{"formula": "zincblende ZnSe", "sg": "No. 216", "case": "Cr at an interstitial site", "xc": "HSE06 hybrid DFT", "remark": "a lower state may be missing; this method missed its lab check on levels", "zero phonon line (electron capture at charge +2) [eV]": 1.60, "relaxation energy (electron capture at charge +2) [eV]": 0.48, "emission peak if radiative (electron capture at charge +2) [eV]": 1.12, "emission width at 300 K (electron capture at charge +2) [eV]": 0.38}
{"formula": "alpha-Al2O3", "sg": "R-3c", "case": "Sb on Al's site, in its lowest form at each charge", "xc": "HSE06 hybrid DFT", "remark": "not checked against measurements", "transition level above the valence band top at a hydrostatic volume change of -1.5% (+2/0) [eV]": 4.284, "transition level above the valence band top at a hydrostatic volume change of +1.5% (+2/0) [eV]": 4.169, "transition level above the valence band top at -2% biaxial strain in the (001) plane (+2/0) [eV]": 4.423, "transition level above the valence band top at +2% biaxial strain in the (001) plane (+2/0) [eV]": 3.832, "transition level above the valence band top at -1% strain under uniaxial stress along [100] (+2/0) [eV]": 4.258, "transition level above the valence band top at +1% strain under uniaxial stress along [100] (+2/0) [eV]": 4.155}
{"formula": "thermal ALD of Ir on Ir(111) using sequential pulses of (MeCp)Ir(CHD), O₂ and NH₃", "case": "doses: 10 Pa for 2 s then 100 Pa for 10 s then 100 Pa for 10 s, with 5 s purges, chd: 1,3-cyclohexadiene", "xc": "a mean-field microkinetic model on r2SCAN+rVV10//rev-vdW-DF2 (worse than guessing on published processes)", "remark": "this model missed its lab check; the model has no sink for the precursor's carbon, so any that stays limits growth; no sign that the precursor is stable", "highest temperature of the ALD window (scanned from 50 to 400 °C) [°C]": 400}
{"formula": "bare amorphous InGaZnO4", "case": "Si atom (in H2ISi; bonded to 2 H and I, and to O of the surface) of reacted SiH2I2 (split into H2ISi (on O) and I (on Zn)), coverage 0.86 per nm²", "xc": "PBEsol ΔSCF on r2SCAN+rVV10 geometries", "remark": "not checked against measurements; one small patch, and a learned potential made the glass; other products may be lower", "core-level Si 2p3/2 binding-energy shift (relative to Si bonded to 2 H and 2 I in gaseous SiH2I2) [eV]": -0.76}
{"formula": "amorphous HfO₂ with 6.7×10¹⁴ OH/cm²", "case": "reaction O-H* + HfCp(NMe2)3 → O-Hf(C5H5)(NMe2)2* + HNMe2 (HfCp(NMe2)3 = (cyclopentadienyl)tris(dimethylamido)hafnium) at a full inhibitor layer of pyrrole (bound by pyrrole + OH* → C4H4N* + H2O; 3.3 per nm²), less one molecule per cell,, 1.19 nm² cell", "xc": "rev-vdW-DF2//r2SCAN+rVV10", "remark": "not checked against measurements; a spectator ligand has slipped on or left its metal; one patch of a glass that a learned potential made", "reaction energy (from the separated reactants to the adsorbed products) [eV]": -0.05}
{"formula": "dissociative attachment process e + SiOFBr → F⁻ + SiOBr in the gas phase", "xc": "CCSD(T)//ωB97X-D3(BJ)", "remark": "not checked against measurements", "thermochemical threshold energy at 0 K [eV]": 2.75}
{"formula": "Si(OSiH₃)₃–OSiH₃ + H2O (aqueous Si–O cleavage assisted by H₃PO₄, SiO₂ cluster model)", "case": "3 further explicit waters, etchant at 1 mol/L, direct path with no adduct", "xc": "LC-ωPBE-D3(BJ)/SMD//B3LYP-D4", "remark": "this method missed its lab check", "Gibbs energy barrier at 25 °C (largest rise from the reactants or any minimum reached first) [kJ/mol]": 87.7, "log10 of the Eyring rate per bond in s⁻¹ (25 °C, 1 mol/L of etchant)": -2.6}
{"formula": "wurtzite GaN", "sg": "No. 186", "case": "Mn substitutional on Ga", "xc": "HSE06 hybrid DFT", "remark": "this method missed its lab check on levels", "emission width at 300 K (electron capture at charge 0) [eV]": 0.57}
{"formula": "dissociative electron attachment to gas-phase SOF₃ yielding SOF₂⁻ + F", "xc": "r2SCAN-D4//ωB97X-D3(BJ)", "remark": "not checked against measurements", "thermochemical threshold energy at 0 K [eV]": 0.05}
{"formula": "CH₂ICO(a) → CHICO(a) + H(a) on the Ru(0001) facet", "xc": "harmonic transition-state theory on rev-vdW-DF2", "remark": "this method missed its lab check on barriers; only an estimate, as no saddle converged; a reactant or product has no intact minimum", "log10 of the backward rate constant in s⁻¹ (300 °C, per site at unit coverages)": 6.6}
{"formula": "β-Si₃N₄(0001) (6.0 NH₂/nm², 6.0 NH/nm²)", "case": "N atom (in C7H13N2Zr; bonded to 2 H and Zr; donating an H bond to N) of the adsorbed product of the step N-Zr(C5H5)(NMe2)2* + NH3 → N-Zr(C5H5)(NH2)(NMe2)* + HNMe2 (earlier: ZrCp(NMe2)3 binds at N-H and loses NMe2 as HNMe2), coverage 0.67 per nm²", "xc": "PBEsol ΔSCF on r2SCAN+rVV10 geometries", "remark": "its lab check passed, but had no case like this; the product may have lower forms", "core-level N 1s binding energy (from the vacuum level of the adsorbate-free surface, calibrated to one measured line) [eV]": 401.36, "core-level N 1s binding-energy shift (relative to the substrate's own line) [eV]": 0.81}
{"formula": "ZrO₂ (Pca2₁) doped with Ti at 6.25% of the cation sublattice", "case": "clamped to the polar phase's (001) plane at +2% biaxial strain, in its own lowest orientation, one quasi-random Zr30Ti2O64 cell", "xc": "DFT (PBEsol)", "remark": "not checked against measurements", "shortest edge of the pseudocubic cell [Å]": 4.979, "middle edge of the pseudocubic cell [Å]": 5.131, "longest edge of the pseudocubic cell [Å]": 5.354}
{"formula": "wurtzite AlN with Ca on 16.7% of the cation sites and Ta on 8.33% of the cation sites", "case": "stress-free, one quasi-random Al36Ca8Ta4N48 cell, lowest unconstrained path found for polarization reversal in 48 formula units", "xc": "r2SCAN meta-GGA", "remark": "not checked against measurements", "switching barrier [meV per formula unit]": 67.8}
{"formula": "silicon (001)-2x1 passivated with hydrogen except at the sites involved", "case": "reaction AlCl3(g) → AlCl2* + Cl* (dissociative adsorption) at the two atoms of one dimer (bare Si and bare Si), 2.36 nm² cell", "xc": "rev-vdW-DF2//r2SCAN+rVV10", "remark": "not checked against measurements", "adsorption energy before reaction (negative if bound) [eV]": -2.18, "reaction energy (from the separated reactants to the product) [eV]": -2.04}
{"formula": "oxygen interstitial defect in a-Ga-Zn-O, Ga/Zn = 1/1", "case": "at a site where it rests at charge 0 as a peroxide ion, with O bonded to Ga at 1.88 Å, Zn at 1.99 Å, and O bonded to Zn at 1.98 Å, Zn at 1.98 Å", "xc": "HSE06 (relaxed in HSE06)", "remark": "a learned potential made the glass; not checked against measurements, and a related check on crystals missed; one site in one model", "transition level below conduction band (0/-1) [eV]": 0.65, "transition level below conduction band (-1/-2) [eV]": 1.36, "transition level above valence band (0/-2) [eV]": 1.59, "transition level above valence band (0/-1) [eV]": 1.95, "transition level above valence band (-1/-2) [eV]": 1.24}
{"formula": "amorphous SiO2 with 4.1 OH per nm², carrying the product of O-H* + Mo(cht)(CO)3 → O-Mo(CO)3(cht·H)*", "case": "reaction Mo(CO)3(cht·H)* + H2 → Mo(CO)2(cht·H)(H2)* + CO, 1.45 nm² cell", "xc": "rev-vdW-DF2//r2SCAN+rVV10", "remark": "not checked against measurements; one patch of a glass that a learned potential made; the slab has a lower form", "reaction energy (from the separated reactants to the separated products) [eV]": 1.09}
{"formula": "Ca/Zr co-substituted wurtzite AlN with cation-site fractions of 16.7% Ca and 16.7% Zr", "case": "(0001) film at 0% biaxial strain, one quasi-random Al32Ca8Zr8N48 cell", "xc": "r2SCAN+rVV10", "remark": "this method missed its lab check", "electromechanical coupling kt² [%]": 11.0}
{"formula": "the gas-phase dissociative electron attachment e⁻ + GaMe2(dmp) → GaMe2⁻ + dmp", "case": "dmp: 3-dimethylaminopropyl", "xc": "B2GP-PLYP-D3(BJ)//ωB97X-D3(BJ)", "remark": "not checked against measurements", "thermochemical threshold energy at 0 K [eV]": 2.96}
{"formula": "Cu", "sg": "No. 225", "case": "Al_Cu-N_i pair, 108-site supercell, 4.05 Å apart, sharing 1 host neighbour, N beside 6 Cu", "xc": "r2SCAN meta-GGA", "shortest N-Cu distance [Å]": 1.91}
{"formula": "dissociative electron attachment to gas-phase VO₂Br yielding VO₂⁻ + Br", "xc": "CCSD(T)//ωB97X-D3(BJ)", "remark": "not checked against measurements; some of this molecule's thresholds have a large triples correction", "thermochemical threshold energy at 0 K [eV]": 1.97}
{"formula": "CHCHC* + CH* formation from CHCHCHC* on the (210) plane of TiSi with a terminating Si layer (unit cell edges b < c < a)", "xc": "rev-vdW-DF2", "C-C distance in the transition state (breaking bond) [Å]": 2.14, "magnitude of the transition state's imaginary frequency (rigid slab) [cm-1]": 347, "net Bader charge on the adsorbate in the transition state [e]": -3.04, "zero-point correction to the forward barrier [eV]": -0.11}
{"formula": "bare Rh(111)", "case": "surface Rh atom (bonded to 9 Rh, and to O of the adsorbate; level with the adsorbate-free surface's top heavy atom; one of 3 alike) beside intact adsorbed OH, coverage 1.01 per nm²", "xc": "RPBE ΔSCF on r2SCAN+rVV10 geometries", "core-level Rh 3d5/2 binding energy (from the Fermi level, calibrated to one measured line) [eV]": 306.90, "core-level Rh 3d5/2 binding-energy shift (relative to the substrate's own line) [eV]": -0.32}
{"formula": "bare W(110)", "case": "tetrakis(dimethylamido)hafnium adsorbed on a full inhibitor layer of trimethoxy(propyl)silane (bound by Si(nPr)(OMe)3 → SiC5H13O2* + CH2O* + ½ H2; 2.0 per nm²), less one molecule per cell,, 1.48 nm² cell", "xc": "rev-vdW-DF2//r2SCAN+rVV10", "remark": "not checked against measurements; the reference layer relaxed to a lower form", "molecular adsorption energy (negative if bound) [eV]": -1.56}
{"formula": "gas-phase reaction BH2OC(CF3)(CHC(CF3)(O)) → BHOC(CF3)(CHC(CF3)(O)) + H", "xc": "r2SCAN+rVV10//PBE0-D3(BJ)", "remark": "not checked against measurements", "reaction enthalpy at 298 K [kJ/mol]": 178.1}
{"formula": "HfF₃Cl⁻(g) → HfF₂Cl(g) + F⁻(g)", "xc": "ωB97M-V//ωB97X-D3(BJ)", "remark": "not checked against measurements", "dissociation energy at 0 K [eV]": 4.20}
{"formula": "baddeleyite (ZrO₂)", "case": "Al at an interstitial site, in the lowest form on its migration path", "xc": "r2SCAN meta-GGA", "remark": "not checked against measurements", "relaxation volume (charge +3, Fermi level at the valence band top) [Å³]": 6.7, "relaxation volume (charge +3, Fermi level at the conduction band bottom) [Å³]": 7.0}
{"formula": "gaseous SnCl2(AsH3)⁺", "case": "doublet, cation of: (arsine)dichlorotin", "xc": "ωB97X-D3(BJ)", "Hirshfeld charge on the Sn atom [e]": 0.59, "Hirshfeld charge on each Cl atom [e]": -0.08, "Hirshfeld charge on the arsine ligand [e]": 0.57, "Hirshfeld spin population on the Sn atom": 0.57, "Hirshfeld spin population on each Cl atom": 0.15, "Hirshfeld spin population on the arsine ligand": 0.13}
{"formula": "a-SiCN:H (39 at.% H, Si₃₆N₂₂C₂₈H₅₄)", "case": "reaction Si-CH3 + H2S → Si-SH + CH4 of one molecule with one Si-CH3 bond, at one 1.87 Å bond picked for a low transition state, with the attacked Si bonded to 1 N and 3 C, and the leaving C to 3 H and 1 Si at angles of 111°, 111° and 112° to the bond", "xc": "PBE0-D3(BJ) on r2SCAN+rVV10 geometries", "remark": "the glass is a bond-switching model", "theoretical gap of the cell at Γ (before the molecule comes) [eV]": 5.39, "theoretical gap of the cell at Γ (with the molecule beside it, before it reacts) [eV]": 5.41, "theoretical gap of the cell at Γ (in the product) [eV]": 5.39}
{"formula": "fluorine interstitial defect in a-In-Zn-O, In/Zn = 1/1", "case": "at a site where it rests at charge -1 as a fluoride ion, with F bonded to Zn at 2.06 Å, In at 2.40 Å, In at 2.46 Å, Fermi level at the conduction band minimum, against ½F2", "xc": "HISS", "remark": "a learned potential made the glass; not checked against measurements; one site in one model", "formation energy (charge -1) [eV]": -3.42}
{"formula": "amorphous indium gallium zinc oxide with an atomic ratio of In:Ga:Zn = 4:1:1", "case": "Zn atom (bonded to 4 O; 3.74 Å from the defect) at an O vacancy (charge 0; the missing O was bonded to 1 In, 1 Ga and 2 Zn; nearest metals Ga at 1.6 Å, In at 1.7 Å, Zn at 2.4 Å, Zn at 2.5 Å and Zn at 3.5 Å)", "xc": "HSE06 on r2SCAN geometries", "remark": "such values missed their lab check; a learned potential made the glass", "quadrupole coupling C_Q of ⁶⁷Zn [MHz]": 29.0}
{"formula": "Ti adatom on free-standing monolayer InSe", "xc": "HSE06 hybrid DFT", "remark": "not checked against measurements", "binding energy of the free neutral atom to the sheet (positive if bound) [eV]": 2.27}
{"formula": "wurtzite-type GaN with lanthanum substituted on 8.33% of the cation sites", "case": "(0001) film at 0% biaxial strain, one quasi-random Ga44La4N48 cell, uniform polarization reversal through the layered hexagonal structure", "xc": "r2SCAN+rVV10", "remark": "this method missed its lab check; real films switch at far lower fields", "intrinsic coercive field from the path's steepest slope (forward) [MV/cm]": 42.4, "intrinsic coercive field from the path's steepest slope (backward) [MV/cm]": 40.7}